DFT results

## BC2Sr [C2/m, monoclinic]
diffusion Monte Carlo on cohesion (with LDA's fixed nodes) results
DMC cohesive energy: 5.99 eV per atom

## CaF6Si [R-3, rhombohedral]
diffusion Monte Carlo on cohesion (with LDA's fixed nodes) results
DMC cohesive energy: 5.29 eV per atom

## Li4N3Sb [Ibca, orthorhombic]
diffusion Monte Carlo on cohesion (with LDA's fixed nodes) results
DMC cohesive energy: 3.44 eV per atom

## Sc2Se3 [R-3c, rhombohedral]
diffusion Monte Carlo on cohesion (with LDA's fixed nodes) results
DMC cohesive energy: 5.00 eV per atom
observed: Sc2Se3 (Fddd): cohesive energy 4.91 eV per atom (heats of formation)

## β-N4Si3
diffusion Monte Carlo on cohesion (with LDA's fixed nodes) results
DMC cohesive energy: 6.11 eV per atom
observed: N4Si3 (α, P31c): cohesive energy 3993.2 kJ/mol, or 5.9124 eV per atom

## As2Be4S [P-4m2, tetragonal]
diffusion Monte Carlo on cohesion (with LDA's fixed nodes) results
DMC cohesive energy: 3.61 eV per atom

## B2C2Mg [Cmce, orthorhombic]
diffusion Monte Carlo on cohesion (with LDA's fixed nodes) results
DMC cohesive energy: 5.99 eV per atom

## Mg3SbN [Pm-3m]
diffusion Monte Carlo on cohesion (with LDA's fixed nodes) results
DMC cohesive energy: 3.11 eV per atom

## KP3I4 [P21/c]
diffusion Monte Carlo on cohesion (with LDA's fixed nodes) results
DMC cohesive energy: 2.42 eV per atom

## calcite-type ScBO3 [R-3c]
diffusion Monte Carlo on cohesion (with LDA's fixed nodes) results
DMC cohesive energy: 6.99 eV per atom

## F4Te [P212121, orthorhombic]
diffusion Monte Carlo on cohesion (with LDA's fixed nodes) results
DMC cohesive energy: 3.21 eV per atom

## CCs3I2 [R-3c, rhombohedral]
diffusion Monte Carlo on cohesion (with LDA's fixed nodes) results
DMC cohesive energy: 3.26 eV per atom

## O2Si [Ibam, orthorhombic]
diffusion Monte Carlo on cohesion (with LDA's fixed nodes) results
DMC cohesive energy: 6.50 eV per atom
observed: O2Si (phase not stated): cohesive energy 433 kcal/mol

## O6ScY3 [R3, rhombohedral]
diffusion Monte Carlo on cohesion (with LDA's fixed nodes) results
DMC cohesive energy: 7.21 eV per atom

## Cs2O3Te [P-3m1, trigonal]
diffusion Monte Carlo on cohesion (with LDA's fixed nodes) results
DMC cohesive energy: 3.52 eV per atom

## NaSbN2 [I-42d]
diffusion Monte Carlo on cohesion (with LDA's fixed nodes) results
DMC cohesive energy: 3.38 eV per atom

## B3FMg5O9 [Pnma, orthorhombic]
diffusion Monte Carlo on cohesion (with LDA's fixed nodes) results
DMC cohesive energy: 5.89 eV per atom

## AlO4Sb [Cmmm, orthorhombic]
diffusion Monte Carlo on cohesion (with LDA's fixed nodes) results
DMC cohesive energy: 5.25 eV per atom

## rock-salt BaO [Fm-3m, cubic]
diffusion Monte Carlo on cohesion (with LDA's fixed nodes) results
DMC cohesive energy: 5.01 eV per atom
observed: cohesive energy 5.12 eV per atom (atomization enthalpy at 298 K, from measured heats, thermochemical cycle)

## Be4AlO4N [R-3m]
diffusion Monte Carlo on cohesion (with LDA's fixed nodes) results
DMC cohesive energy: 5.97 eV per atom

## rhombohedral Al4C3 [R-3m]
diffusion Monte Carlo on cohesion (with LDA's fixed nodes) results
DMC cohesive energy: 5.50 eV per atom

## BaI2 [Fm-3m, cubic]
diffusion Monte Carlo on cohesion (with LDA's fixed nodes) results
DMC cohesive energy: 3.69 eV per atom
observed: BaI2 (Pnma): cohesive energy 237 kcal/mol, or 3.426 eV per atom

## AlBe2F7 [R-3, rhombohedral]
diffusion Monte Carlo on cohesion (with LDA's fixed nodes) results
DMC cohesive energy: 5.34 eV per atom

## RbAlSiTe4 [I222]
diffusion Monte Carlo on cohesion (with LDA's fixed nodes) results
DMC cohesive energy: 3.35 eV per atom